* IrPtCo6Si4 (Pm): PET-OMat-S (machine-learned potential) mean atomic volume 11.7 A^3/atom
* MgCuAgI4 (Aem2): GFN1-xTB (tight binding) bulk modulus B_0 16 GPa
* Rb2SnSb2 (Ibam): DD-RSH-CAM theoretical lowest direct band-gap energy E_dir 1.576 eV
* Ta3Ru4Cu (Pmmm), uniaxial [001] strain of -1%: MACE-MPA-0 (machine-learned potential) mean atomic volume 15.1 A^3/atom
* CuTlSe2 (P-4m2): BEEF-vdW bulk modulus B_0 41 GPa
* AgSO3 (P21/m): B1WC theoretical bandgap 2.34 eV
* Mn2Fe5Ni3 (P2/m): PBEsol+DMFT theoretical bandgap 0.00 eV
* Ga7P3As4 (R3m): DFT-PBEsol CBM effective mass 0.07 m_e
* Ag2ScAlS2Te2 (C2): DFT-PBEsol harmonic average of the effective mass of holes over crystal directions 0.662 m_e
* Mn8N (Fm-3m): MACE-MPA-0 (machine-learned potential) mean atomic volume 10.8 A^3/atom
* CrMoO6 (P4/mmm): DFT (LDA) DOS within ~0.2 eV of E_F 0.488 states/eV per atom
* Y3PS2 (C2/c): vdW-DF2 DOS within ~0.4 eV of E_F 0.382 states/eV per atom
* TiAu4 (I4/m), uniaxial [110] strain of -3%: DFT-PBEsol theoretical bandgap 0.00 eV
* HfTiAg10 (I4/mmm), uniaxial [001] strain of +1%: r²SCAN+rVV10 DOS within ~0.4 eV of E_F 0.542 states/eV per atom, E_strained − E_unstrained 0.375 meV atom⁻¹, uniaxial stress σ (positive in tension) 0.571 GPa
* WCd6 (Fm-3m): PET-OMAD-S (machine-learned potential) (remark: without LO-TO splitting) top zone-centre optical mode 185 1/cm
* TlRbLa2O4 (P-6m2): GW (G0W0@r²SCAN) theoretical lowest direct band-gap energy E_dir 3.140 eV